HSE06 run on Y2Si3 (Imm2) finished: V/N = 21.3 Å³ per atom